{"formula": "ion-pair production in the gas phase (e + ZrOBr → ZrBr⁺ + O⁻ + e)", "xc": "ωB97M-V//ωB97X-D3(BJ)", "remark": "not checked against measurements", "thermochemical threshold energy at 0 K [eV]": 12.81}
{"formula": "Si(111) with a single hydrogen atom chemisorbed on each first-layer silicon atom", "case": "etch step (*Si)3SiH + I(g) → (*Si)3Si• + HI(g) (I• taking H), 1.15 nm² cell", "xc": "rev-vdW-DF2//r2SCAN+rVV10", "remark": "not checked against measurements; the product is barely a minimum; without the halogen atom's spin-orbit coupling", "reaction energy (from the separated reactants to the adsorbed products, before desorption) [eV]": -0.20}
{"formula": "amorphous InGaZnO4 generated with a cooling rate of 3 K/ps", "case": "Ga atom (bonded to 4 O at 1.80 to 1.90 Å) (the higher in coupling of 2 such), defect-free, quenched sample 1", "xc": "LAK on r2SCAN geometries", "remark": "such values missed their lab check; a learned potential made the glass", "quadrupole coupling C_Q of ⁷¹Ga [MHz]": 19.6}
{"formula": "Mo(N(CH3)2)4 adsorbed on Si-terminated tetragonal MoSi2(112) precovered with 15.7 Si per nm²", "case": "1.65 nm² cell", "xc": "r2SCAN+rVV10//rev-vdW-DF2", "remark": "the same calculation in rev-vdW-DF2 missed its lab check on clean surfaces; the surface itself rearranges; the layer rearranges into a lower form than its reference; an adsorbed state may be short-lived; the search may have missed a lower arrangement of the layer; the layer is metastable", "adsorption energy (negative if bound) [eV]": -3.21}
{"formula": "bond-breaking step MoOCl4* → MoOCl3* + Cl* on silicon-precovered molybdenum (110), 10.7 Si nm⁻²", "case": "1.12 nm² cell", "xc": "harmonic transition-state theory on r2SCAN+rVV10//rev-vdW-DF2", "remark": "the same calculation in rev-vdW-DF2 missed its lab check on clean surfaces' barriers; the surface itself rearranges; an adsorbed state may be short-lived; it may split as it lands; a ligand has nearly left the adsorbed molecule; may be too fast, as any rise to the separated fragments isn't counted", "log10 of the forward rate constant in s⁻¹ (200 °C)": 10.9, "log10 of the forward rate constant in s⁻¹ (300 °C)": 11.1, "log10 of the forward rate constant in s⁻¹ (400 °C)": 11.2}
{"formula": "HCOOH adsorbed on the clean MgO(100) surface", "case": "coverage 0.71 per nm², intact", "xc": "r2SCAN+rVV10", "remark": "at best metastable, as a reacted form is lower in r2SCAN+rVV10", "net Bader charge on the adsorbate [e]": -0.39, "vacuum level shift on adsorption [eV]": 0.42}
{"formula": "a-InGaZnO (In:Ga:Zn = 2:2:1)", "case": "Ga atom (neighbours O at 1.88, 1.91, 1.97 and 2.00 Å; H at 1.75 Å; nearest metal Zn at 2.71 Å; 1.75 Å from the defect) at interstitial H (charge -1; as H on metal; nearest metals Ga at 1.8 Å, Zn at 1.9 Å, In at 2.0 Å, Ga at 3.3 Å and Zn at 3.7 Å)", "xc": "LAK on r2SCAN geometries", "remark": "such values missed their lab check; a learned potential made the glass; usually not the lowest form at this charge", "quadrupole coupling C_Q of ⁷¹Ga [MHz]": 15.8, "field-gradient asymmetry η": 0.63}
{"formula": "gaseous Mo(CO)5(PMe3)", "case": "name: pentacarbonyl(trimethylphosphine)molybdenum", "xc": "PBE0-D3(BJ)//ωB97X-D3(BJ)", "remark": "not checked against measurements", "vertical ionization energy [eV]": 7.75, "adiabatic ionization energy [eV]": 7.47}
{"formula": "amorphous HfO2 with 6.7 OH per nm²", "case": "reaction [C2H5S]* + HfCl4 → Cl* + [C2H5S]HfCl3 at a full inhibitor layer of ethanethiol (bound by EtSH + OH* → C2H5S* + H2O; 3.3 per nm²), less one molecule per cell,, 1.19 nm² cell, gas at 10 Pa", "xc": "transition-state theory on r2SCAN+rVV10", "remark": "not checked against measurements; in the adsorbed product the ligand only bridges to the surface; one patch of a glass that a learned potential made; with estimated vibrations", "Arrhenius activation energy of desorption of the gaseous product (250 °C) [eV]": 1.59, "log10 of the prefactor of desorption of the gaseous product in s⁻¹ (250 °C)": 20.0, "log10 of the rate constant of desorption of the gaseous product in s⁻¹ (250 °C)": 4.7}
{"formula": "4H-silicon carbide", "sg": "P63mc", "case": "phosphorus incorporated on the silicon sublattice adjacent to a carbon interstitial, 4H polytype, charge +1, Cs symmetry", "xc": "HSE06 at r2SCAN's lattice", "remark": "the ground state's spin is unsure", "bond length C-C (at the defect) [Å]": 1.360, "bond length P-C (the shortest at the defect) [Å]": 1.702}
{"formula": "one Au atom on a freestanding ML h-BN membrane with a single B-site vacancy (V_B)", "xc": "r2SCAN+rVV10", "remark": "not checked against measurements; assumes that the spin changes freely; leaving the opening costs more", "barrier to pass through the sheet from where it lands [eV]": 0.85}
{"formula": "β-silicon nitride", "case": "hafnium incorporated on the silicon sublattice adjacent to magnesium incorporated on the silicon sublattice, charge 0, C1 symmetry, local vibrational mode: the 2nd highest of 4, mostly of atoms other than the defect's Mg", "xc": "HSE06 at r2SCAN's lattice", "remark": "may lie within the host's longitudinal optical band", "harmonic wavenumber [cm-1]": 1175}
{"formula": "porous low-k organosilicate glass (SiCOH) with two methyl groups per three Si atoms (simulated as Si27C18O45H54)", "case": "reaction Si-O + HF → Si-F + H-O of one molecule with one Si-O bond, at one 1.62 Å bond picked as typical, with the attacked Si bonded to 3 O and 1 C, and the leaving O to 2 Si at an angle of 139° to the bond", "xc": "PBE0-D3(BJ) on r2SCAN+rVV10 geometries", "remark": "the glass is a bond-switching model; the highest of 2 saddles", "calculated gap of the cell at Γ (at the transition state) [eV]": 7.48}
{"formula": "cubic boron arsenide", "case": "antimony incorporated on the boron sublattice", "xc": "HSE06 hybrid DFT", "emission width at 300 K (hole capture at charge +1) [eV]": 0.16}
{"formula": "electron-impact cracking of PbF3 gas to PbF2⁺ + F + 2e⁻", "xc": "CCSD(T)//ωB97X-D3(BJ)", "remark": "not checked against measurements", "thermochemical threshold energy at 0 K [eV]": 12.91}
{"formula": "pristine Cu(111)", "case": "reaction SiH2I2 → SiH2I* + I* at a full inhibitor layer of butanethiol (bound by BuSH → C4H9S* + ½ H2; 6.1 per nm²), less one molecule per cell,, 1.48 nm² cell, gas at 10 Pa", "xc": "transition-state theory on r2SCAN+rVV10", "remark": "not checked against measurements; the product can fall back, so it assumes a further step that takes 1 s; with estimated vibrations", "log10 of the net rate per site in s⁻¹, ignoring competing reactions (250 °C)": -7.3, "log10 of the net rate per site in s⁻¹, ignoring competing reactions (400 °C)": -8.4, "log10 of the net rate per site in s⁻¹, ignoring competing reactions (550 °C)": -9.0}
{"formula": "MgF2(110)", "case": "ligand transfer F* + Hacac → acac* + HF, which hands acac to a top Mg atom (originally bonded to 5 F), 1.58 nm² cell", "xc": "ωB97M-V//r2SCAN+rVV10", "remark": "not checked against measurements", "adsorption energy before reaction (negative if bound) [eV]": -1.88, "reaction energy (from the separated reactants to the adsorbed products, before desorption) [eV]": 0.15, "reaction energy (from the separated reactants to the separated products, in the surface's lowest form found) [eV]": -0.45}
{"formula": "gaseous FeH(CO)3", "case": "name: tricarbonylhydridoiron", "xc": "ωB97M-V//ωB97X-D3(BJ)", "remark": "a ground state's spin is unsure", "change in the anion's energy on relaxing from the neutral's geometry [eV]": -0.47}
{"formula": "a-InGaZnO (In:Ga:Zn = 2:1:1)", "case": "In atom (with a share of the trapped electrons; neighbours O at 2.10, 2.11, 2.13 and 2.54 Å; nearest metal In at 2.98 Å; 1.7 Å from the defect) at an O vacancy (charge 0; the missing O was bonded to 4 In; nearest metals In at 1.7 Å, In at 1.9 Å, In at 2.4 Å, In at 2.7 Å and In at 3.6 Å)", "xc": "r2SCAN ΔSCF", "remark": "not checked against measurements; a learned potential made the glass", "core-level In 3d binding-energy shift (relative to its element's mean in the defect-free film) [eV]": -0.36}
{"formula": "dizirconium silicide", "sg": "I4/mcm", "xc": "LAK", "remark": "not checked against measurements", "ballistic conductance per area (across the (001) plane) [×10¹⁵ S/m²]": 0.510, "ballistic conductance per area (across the (100) plane) [×10¹⁵ S/m²]": 0.282, "ballistic conductance per area (across the (110) plane) [×10¹⁵ S/m²]": 0.280, "ballistic conductance per area (across the (101) plane) [×10¹⁵ S/m²]": 0.446, "ballistic conductance per area (across the (111) plane) [×10¹⁵ S/m²]": 0.409, "ballistic conductance per area (mean over all planes) [×10¹⁵ S/m²]": 0.376}
{"formula": "Gd,Nb-codoped polar orthorhombic ZrO2 (Pca2₁) with 12.5% Gd and 12.5% Nb on the cation sites", "case": "stress-free, one quasi-random Zr24Gd4Nb4O64 cell, uniform polarization reversal with oxygen crossing the cation planes, through Pbcm", "xc": "r2SCAN+rVV10", "mean travel of the anions relative to the cations [Å]": 0.714, "effective charge of an anion over its travel [e]": -2.01}
{"formula": "α-Al2O3", "sg": "R-3c", "case": "Sb on Al's site, charge -2, Sb relaxed off the site, no free-carrier scattering, 1e20 defects/cm³", "xc": "HSE06 (partly with r2SCAN force constants) + T-matrix and Boltzmann transport", "remark": "the same calculation in r2SCAN missed its lab check on dopants that give free carriers; the defect's scattering is probably a little low; may not be converged in the phonon mesh; the change in the bonds probably reaches beyond the atoms calculated", "lattice thermal conductivity at 300 K (perpendicular to c) [W/(m K)]": 22.3, "lattice thermal conductivity at 300 K (along c) [W/(m K)]": 23.0}
{"formula": "wurtzite aluminum nitride", "case": "interstitial carbon atom, net spin 2 μB at charge 0 and 1 μB at charge -1, in a metastable form at charge 0", "xc": "HISS", "remark": "the spin is unsure; this method missed its lab check", "transition level above valence band (0/-1) [eV]": 4.10, "transition level below conduction band (0/-1) [eV]": 2.52}
{"formula": "scandium trialuminide", "sg": "Pm-3m", "case": "Mn solute atom at an Sc lattice site, coherent TB on (111),", "xc": "r2SCAN meta-GGA", "remark": "not checked against measurements; the reference site may not be converged", "segregation energy (on the site nearest the fault plane, negative if bound) [eV]": -0.046, "segregation energy (on the lowest site near the fault, negative if bound) [eV]": -0.075, "change in the fault energy per 1% of sites (estimated for a dilute random solution) [mJ/m²]": -0.5}
{"formula": "P substituting for Al at the Σ5 (310)[001] symmetric tilt grain boundary in RhAl with the CsCl structure", "case": "substituting on the most open Al site, one solute atom per 0.84 nm²", "xc": "r2SCAN meta-GGA", "remark": "not checked against measurements", "segregation energy from a substitutional site in bulk RhAl (negative if bound) [eV]": -0.89}
{"formula": "Rh(CH2CHCH2)2* dissociation to Rh(CH2CHCH2)(CH2CHCH)* + H* on Si-terminated RhSi(011), a MnP-type structure indexed with b < a < c", "xc": "harmonic transition-state theory on r2SCAN+rVV10//rev-vdW-DF2", "remark": "the same calculation in rev-vdW-DF2 missed its lab check on barriers", "log10 of the forward rate constant in s⁻¹ (200 °C)": 6.3, "log10 of the forward rate constant in s⁻¹ (300 °C)": 7.4, "log10 of the forward rate constant in s⁻¹ (400 °C)": 8.2, "log10 of the backward rate constant in s⁻¹ (300 °C, per site at unit coverages)": 5.5}
{"formula": "the reaction AlH(CH2CHCH2)* → AlH* + CH2CHCH2* on Al/Co-terminated CoAl(110)", "xc": "rev-vdW-DF2", "remark": "this method missed its lab check; the barrier may be too low, as DFT didn't follow the whole path", "activation barrier from the adsorbed reactant [eV]": 0.96}
{"formula": "protonolysis channel of the gas-phase ScCl3 + (CH3)3CNH2 reaction leading to Sc((CH3)3CNH)Cl2 + HCl", "xc": "collision-limit rate theory on ωB97M-V//ωB97X-D3(BJ)", "remark": "this method missed its lab check on rates; no saddle was found, and the real rate may be far lower; the pair may be trapped as a complex", "log10 of an upper bound on the reaction probability per collision (100 °C, high-pressure limit)": -13.0, "log10 of an upper bound on the reaction probability per collision (200 °C, high-pressure limit)": -10.6, "log10 of an upper bound on the reaction probability per collision (300 °C, high-pressure limit)": -8.9, "log10 of an upper bound on the reaction probability per collision (400 °C, high-pressure limit)": -7.8}
{"formula": "reaction Al(Me-amd)(CH3)2* → Al(Me-amd)(CH3)* + CH3* on Al-terminated RuAl(100)", "case": "Me-amd: N,N'-dimethylacetamidinate", "xc": "rev-vdW-DF2", "remark": "this method missed its lab check", "activation barrier from the adsorbed reactant [eV]": 0.95, "energy of the transition state relative to the gas-phase reactant [eV]": -0.92}
{"formula": "ion-pair production in the gas phase (e + SiFClI2 → SiFClI⁺ + I⁻ + e)", "xc": "B2GP-PLYP-D3(BJ)//ωB97X-D3(BJ)", "remark": "not checked against measurements", "thermochemical threshold energy at 0 K [eV]": 7.94}
{"formula": "bare, unpassivated NiSi(010) (space group No. 62, Pnma setting, b shortest)", "case": "C atom (in C2H5; bonded to 2 H and C, and to Si of the surface) of reacted ZnEt2 (split into C2H5Zn (on Ni and Si) and C2H5 (on Si)), coverage 0.44 per nm²", "xc": "RPBE ΔSCF on r2SCAN+rVV10 geometries", "remark": "its lab check passed, but had no case like this; the thin slab distorts; the surface is metastable, as it has a lower form; other products may be lower", "core-level C 1s binding energy (from the Fermi level, calibrated to one measured line) [eV]": 283.71}
{"formula": "YMg4Cu", "sg": "Cmmm", "case": "r2SCAN structure, axes c < a < b", "xc": "r2SCAN with spin–orbit coupling", "mean Fermi velocity [×10⁵ m/s]": 5.28}